Computed values

non-crystalline Al2O3 with 7.2 surface OH groups per square nanometer, reaction MoCl5 → MoCl4* + Cl* at a full inhibitor layer of CF3C2H4SH (bound by CF3C2H4SH + OH* → C3H4SF3* + H2O; 2.7 per nm²), A = 1.11 nm², P = 10 Pa by transition-state theory on optB88-vdW//r2SCAN+rVV10 (remark: not checked against measurements; from a constrained structure, not a true saddle; one patch of a glass that a learned potential made; the slab has a lower form; with estimated vibrations) => log10 of the rate constant of the reaction from the adsorbed state in s⁻¹ (400 °C) 1.1
bare Ru(0001), reaction SiMe2(tBu)(NMe2) → SiMe2(tBu)* + NMe2* (SiMe2(tBu)(NMe2) = (tert-butyl)(dimethylamino)dimethylsilane), 1.01 nm² cell, gas at 10 Pa by transition-state theory on rev-vdW-DF2//r2SCAN+rVV10 (remark: this method missed its lab check on sticking probabilities; a lower path may exist; crowded by its periodic images; with estimated vibrations) => log10 of the rate constant of the reaction from the adsorbed state in s⁻¹ (250 °C) 1.2